## KBaHg4 (Imm2)
DFT-r2SCAN results
volume-normalized absorption cross section of a small nanosphere in water (400–700 nm): 21 μm²/μm³
volume-normalized absorption cross section of a small nanosphere in water (700–1350 nm): 10 μm²/μm³

## Y8Te3Se3S (R-3m, No. 166)
r²SCAN+rVV10 results
volume-normalized absorption cross section of a small nanosphere in water (400–700 nm): 34 μm²/μm³
volume-normalized absorption cross section of a small nanosphere in water (700–1350 nm): 7.7 μm²/μm³

## La7Zn (Fm-3m)
DFT-r2SCAN results
volume-normalized absorption cross section of a small nanosphere in water (400–700 nm): 12 μm²/μm³
volume-normalized absorption cross section of a small nanosphere in water (700–1350 nm): 2.5 μm²/μm³

## Y5PdAl4 (P4/mmm)
DFT-r2SCAN results
volume-normalized absorption cross section of a small nanosphere in water (400–700 nm): 14 μm²/μm³
volume-normalized absorption cross section of a small nanosphere in water (700–1350 nm): 3.9 μm²/μm³